First-principles data

| Compound | Space group | System | Theory | Remark | Result |
|---|---|---|---|---|---|
| hydroxylated (101) face of α-cristobalite SiO2 with 4.9 OH nm⁻² present as single silanols | - | band of the antisymmetric deformation of CH3 bonded to C (mixed with the scissor of CH2 bonded to C and N; 4 modes per cell) at the reacting site after the step O-H* + SiMe3(NEt2) → O-SiMe2(NEt2)* + CH4, simulation cell of 1.6 nm² | r2SCAN+rVV10 | the product may have lower forms | contribution of the assigned motion to the band 80 % |
| single C atom on pristine freestanding graphene | - | at its landing site | r2SCAN+rVV10 | - | distance from the midplane of the sheet 1.53 Å; C Bader charge 0.01 e; magnetic moment in the PAW sphere of C 0.12 Bohr magnetons; shortest distance from the guest C to the sheet's C 1.53 Å; maximum atomic displacement in the sheet 0.47 Å; total spin magnetic moment 0.00 Bohr magnetons |
| monoclinic gallia | - | lead at the gallium position (Pb_Ga), on Ga bonded to 6 O at 2.00 Å on average, magnetization 0 μB per cell at charge +1 and 1 μB per cell at charge 0 | HSE06 | one charge is never the lowest (negative U); from an extrapolated curve; such barriers missed their lab check, and real ones can be far lower | classical activation energy for electron capture at charge +1, from the CC diagram 0.02 eV; nonradiative electron capture barrier in the Marcus approximation, charge state +1 before capture 0.03 eV |
| reaction Al(CH3CH(CH2)CH3)3Cl* + TiCpCl2* → Al(CH3CH(CH2)CH3)2Cl* + Ti(CH3CH(CH2)CH3)CpCl2* on Al-terminated Al3Ti(110) | - | - | harmonic transition-state theory on optB88-vdW//rev-vdW-DF2 | the same calculation in rev-vdW-DF2 missed its lab check on barriers; an adsorbate's ring lies on the surface, and has nearly left its metal; further bonds break past the saddle | log10 k_b (s⁻¹ per site, unit coverages) at 300 °C 1.9 |
| antiferroelectric lead zirconium oxide | - | iron at the lead position (Fe_Pb), lattice site 4g, 4 bonds to O averaging 2.50 Å | r2SCAN | - | r_min(Fe–O), charge state q = +3 1.80 Å; magnitude of the Fe displacement from its lattice site for defect charge +3 1.91 Å; r_min(Fe–O), charge state q = +2 1.80 Å; magnitude of the Fe displacement from its lattice site for defect charge +2 1.49 Å; r_min(Fe–O), charge state q = +1 1.82 Å; magnitude of the Fe displacement from its lattice site for defect charge +1 1.34 Å |
| Al8SbAs7 | F-43m | zirconium at the aluminum position (Zr_Al), ordered alloy, 16e site, CN = 4 (As), mean bond 2.48 Å | HSE06 | - | r_min(Zr–As), charge state q = +1 2.61 Å; magnitude of the Zr displacement from its lattice site for defect charge +1 0.07 Å; r_min(Zr–As), charge state q = 0 2.63 Å; magnitude of the Zr displacement from its lattice site for defect charge 0 0.03 Å |
| CH3OH* → CH3O* + H* on Ru(0001) precovered with 5.9 CO/nm² | - | A = 1.02 nm² | r2SCAN+rVV10//rev-vdW-DF2 | the same calculation in rev-vdW-DF2 missed its lab check on clean surfaces' barriers | transition-state energy relative to the adsorbed reactant 1.04 eV; E_a,rev (from separately adsorbed products) 1.57 eV; ΔE_a,app (covered − clean), with gas-phase reference states -0.06 eV |
| amorphous InGaZnO_x (In/Ga/Zn molar ratio 1/3/6) | - | Zn atom (bonded to 4 O; 2.56 Å from the defect) at interstitial H (charge -1; as a hydroxyl; nearest metals Ga at 2.3 Å, Zn at 2.3 Å, Zn at 2.6 Å, Zn at 2.7 Å and Zn at 2.8 Å) | LAK on r2SCAN geometries | such values missed their lab check; a learned potential made the glass; metals trap two of the electrons, and in HSE06 such forms are almost never as stable as charge +1 | ⁶⁷Zn NMR quadrupolar coupling parameter C_Q -20.5 MHz |
| interfacial N dangling bond backed by three Al, with F added, in Al2O3/Al0.25Ga0.75N(0001) | - | N-face Al0.25Ga0.75N(000-1)/Al2O3, interface no. 2, 1.3 Å on the Al0.25Ga0.75N side | HISS | one site in one model; the site was built around H, so may be tight; a lower structure may be missing; not checked against measurements | binding energy with respect to atomic F (positive = exothermic binding), q = 0 → 0 2.24 eV; binding energy relative to an isolated F atom (positive if bound) with the Fermi level at the valence band maximum of Al0.25Ga0.75N 1.05 eV |
| V-doped SnO2 (P42/mnm, 4.17% of Sn sites substituted, 1.1×10²¹ cm⁻³) | - | without spin-orbit coupling, periodic arrangement of neutral dopant atoms, undoped bulk r2SCAN cell dimensions | r2SCAN | not checked against measurements | calculated average energy above E_v of the dopant-induced gap band in the majority-spin channel 0.86 eV; calculated E_bottom(in-gap impurity band, majority spin) − E_V 0.85 eV; calculated in-gap IB maximum, E_max − E_v (majority spin) 0.86 eV; occupancy of the majority-spin in-gap impurity band 100 %; V site-projected character of the majority-spin impurity band (IB) within the bandgap 82 %; weight of the majority-spin in-gap impurity band on the neighbors of V 6 % |
| indium gallium zinc oxide (ZnInGaO4) | R3m | cobalt at the indium position (Co_In), each chemical potential set to the energy per atom of the pure element | rev-vdW-DF2 with HSE06 band edges | not checked against measurements | defect formation energy E^f for a mid-gap Fermi level 1.93 eV; favoured charge state with the Fermi energy at the middle of the band gap 0.00 e |
| 4H-silicon carbide | - | chromium at the carbon position (Cr_C), polytype 4H, cubic-like (k) C position, uncharged defect, 2 unpaired e⁻, Cr displaced on relaxation to an interstitial-like position next to the vacated site, directional mean | r2SCAN + T-matrix and Boltzmann transport | this method missed its lab check; leaves out scattering by the defect's spin or reorientation | phonon thermal conductivity at 300 K and a defect density of 1 × 10¹⁷ cm⁻³ 426 W/m-K; 300 K lattice thermal conductivity at a defect density of 1E18 cm-3 408 W/m-K; phonon thermal conductivity at 300 K and a defect density of 1 × 10¹⁹ cm⁻³ 313 W/m-K; phonon thermal conductivity at 300 K and a defect density of 1 × 10²⁰ cm⁻³ 161 W/m-K |
| diamond cubic silicon | Fd-3m | indium-platinum pair (In_Si–Pt_Si), charge 0, spin 1/2, about Cs symmetry, nucleus: Si with 1 Pt at 2.32 Å and 3 Si at 2.34 to 2.39 Å, 4.02 Å from the atom with the most spin, mean of 2 alike | DD-PBE0 on HSE06 geometries | - | integrated spin magnetization in the atom's Voronoi volume 0.064 electrons |
| Pt(111) clean surface | - | reaction C5H5* + H* → CpH (ligand's removal by adsorbed hydrogen; following CpH → C5H5* + H*), surface supercell of 1.07 nm² | r2SCAN+rVV10 | its electronic state is in doubt | ZPE contribution to the activation energy -0.07 eV; ZPE(separated products) − ZPE(initial state) 0.06 eV |
| Zn4SeS3 | P-43m | Pb on Zn's site, an ordered alloy | r2SCAN | - | r_min(Pb–S), charge state q = +2 2.51 Å; magnitude of the Pb displacement from its lattice site for defect charge +2 0.07 Å |
| isolated Ge adatom on Mo(211) | - | - | transition-state theory on PBEsol with r2SCAN+rVV10's prefactor | the same calculation in r2SCAN+rVV10 missed its lab check on barriers; the prefactor is assumed, and may be tenfold off | k_ex per path, adatom ↔ surface atom (T = 25 °C) 4e-17 s⁻¹; k_ex per path, adatom ↔ surface atom (T = 100 °C) 2.5e-11 s⁻¹; k_ex per path, adatom ↔ surface atom (T = 250 °C) 9.9e-05 s⁻¹; k_ex per path, adatom ↔ surface atom (T = 400 °C) 0.45 s⁻¹ |